Calculated properties

1. PtTiHfSe₆ (P3m1): LDA density of states within about 0.2 eV of the Fermi level 0.251 states/eV per atom